Relaxed structures from a DFT study of these cases:
- cleavage on the (100) plane of RuTi (Pm-3m)
- the (100) surface of RuTi (Pm-3m)

They can include metastable forms, forms that only their symmetry keeps from distorting, and reference structures, such as a clean host or a free molecule. Many lattices were held, and may come from another functional. Learned potentials proposed many of the starting structures, and made any amorphous part.

A slab (5 Ru and 5 Ti atoms), relaxed in r2SCAN with the first 2 atoms held:
10
Lattice="3.0662 0 0 0 3.0662 0 0 0 26.3" pbc="T T F"
Ru 0 0 12.382
Ti 1.533 1.533 13.916
Ru 0 0 6.458
Ti 1.533 1.533 7.71
Ru 0 0 9.362
Ti 1.533 1.533 10.808
Ru 0 0 15.461
Ti 1.533 1.533 16.97
Ru 0 0 18.576
Ti 1.533 1.533 19.967

A slab (5 Ru and 5 Ti atoms, net moment 0.8 μB), relaxed in r2SCAN with the first 2 atoms held:
10
Lattice="3.0662 0 0 0 3.0662 0 0 0 26.3" pbc="T T F"
Ru 0 0 12.382
Ti 1.533 1.533 13.916
Ru 0.011 0 6.459
Ti 1.536 1.533 7.71
Ru 0.003 0 9.362
Ti 1.534 1.533 10.808
Ru 3.065 0 15.468
Ti 1.531 1.533 16.977
Ru 3.064 0 18.572
Ti 1.53 1.533 19.99

A slab (10 Ru and 10 Ti atoms, net moment 1.5 μB), relaxed in r2SCAN with the first 4 atoms held:
20
Lattice="3.0662 0 0 0 6.1324 0 0 0 26.3" pbc="T T F"
Ru 0 0 12.382
Ru 0 3.066 12.382
Ti 1.533 1.533 13.916
Ti 1.533 4.599 13.916
Ru 0 0 6.454
Ru 0 3.066 6.454
Ti 1.533 1.533 7.711
Ti 1.533 4.599 7.711
Ru 0 0 9.361
Ru 0 3.066 9.361
Ti 1.533 1.533 10.809
Ti 1.533 4.599 10.809
Ru 0 0 15.465
Ru 0 3.066 15.465
Ti 1.533 1.533 16.973
Ti 1.533 4.599 16.973
Ru 0 0 18.569
Ru 0 3.066 18.569
Ti 1.533 1.533 19.983
Ti 1.533 4.599 19.983

A slab (10 Ru and 10 Ti atoms), relaxed in r2SCAN with the first 6 atoms held:
20
Lattice="3.0662 0 0 0 6.1324 0 0 0 27.8" pbc="T T F"
Ru 0 0 12.382
Ru 0 3.066 12.382
Ti 1.533 1.533 13.915
Ti 1.533 4.599 13.915
Ru 0 0 15.449
Ru 0 3.066 15.449
Ru 0 0 6.522
Ti 1.533 1.489 7.771
Ti 1.533 4.643 7.771
Ru 0 0 9.335
Ru 0 3.066 9.286
Ti 1.533 1.544 10.852
Ti 1.533 4.589 10.852
Ti 1.533 1.523 16.979
Ti 1.533 4.61 16.979
Ru 0 0 18.545
Ru 0 3.066 18.496
Ti 1.533 1.577 20.06
Ti 1.533 4.556 20.06
Ru 0 3.066 21.309

A slab (20 Ru and 20 Ti atoms, net moment 3.6 μB), relaxed in r2SCAN with the first 8 atoms held:
40
Lattice="6.1324 0 0 0 6.1324 0 0 0 26.3" pbc="T T F"
Ru 0 0 12.382
Ru 3.066 0 12.382
Ru 0 3.066 12.382
Ru 3.066 3.066 12.382
Ti 1.533 1.533 13.916
Ti 4.599 1.533 13.916
Ti 1.533 4.599 13.916
Ti 4.599 4.599 13.916
Ru 0 0 6.448
Ru 3.066 0 6.448
Ru 0 3.066 6.448
Ru 3.066 3.066 6.448
Ti 1.533 1.533 7.71
Ti 4.599 1.533 7.71
Ti 1.533 4.599 7.71
Ti 4.599 4.599 7.71
Ru 0 0 9.36
Ru 3.066 0 9.36
Ru 0 3.066 9.36
Ru 3.066 3.066 9.36
Ti 1.533 1.533 10.809
Ti 4.599 1.533 10.809
Ti 1.533 4.599 10.809
Ti 4.599 4.599 10.809
Ru 0 0 15.464
Ru 3.066 0 15.464
Ru 0 3.066 15.464
Ru 3.066 3.066 15.464
Ti 1.533 1.533 16.978
Ti 4.599 1.533 16.978
Ti 1.533 4.599 16.978
Ti 4.599 4.599 16.978
Ru 0 0 18.565
Ru 3.066 0 18.565
Ru 0 3.066 18.565
Ru 3.066 3.066 18.565
Ti 1.533 1.533 19.991
Ti 4.599 1.533 19.991
Ti 1.533 4.599 19.991
Ti 4.599 4.599 19.991

A slab (20 Ru and 20 Ti atoms), relaxed in r2SCAN with the first 12 atoms held:
40
Lattice="6.1324 0 0 0 6.1324 0 0 0 27.8" pbc="T T F"
Ru 0 0 12.382
Ru 3.066 0 12.382
Ru 0 3.066 12.382
Ru 3.066 3.066 12.382
Ti 1.533 1.533 13.916
Ti 4.599 1.533 13.916
Ti 1.533 4.599 13.916
Ti 4.599 4.599 13.916
Ru 0 0 15.449
Ru 3.066 0 15.449
Ru 0 3.066 15.449
Ru 3.066 3.066 15.449
Ru 0 0 6.493
Ru 3.066 0 6.505
Ru 0 3.066 6.505
Ti 1.535 1.535 7.717
Ti 4.597 1.535 7.717
Ti 1.535 4.597 7.717
Ti 4.597 4.597 7.717
Ru 0 0 9.333
Ru 3.066 3.066 9.334
Ru 3.066 0 9.361
Ru 0 3.066 9.361
Ti 1.536 1.535 10.815
Ti 4.597 1.535 10.815
Ti 1.536 4.596 10.815
Ti 4.597 4.596 10.815
Ti 1.524 1.523 16.965
Ti 4.608 1.523 16.965
Ti 1.524 4.608 16.965
Ti 4.608 4.608 16.965
Ru 3.066 3.066 18.487
Ru 0 0 18.587
Ru 3.066 0 18.555
Ru 0 3.066 18.555
Ti 1.577 1.576 20.006
Ti 4.556 1.576 20.006
Ti 1.577 4.555 20.006
Ti 4.556 4.555 20.006
Ru 3.066 3.066 21.319
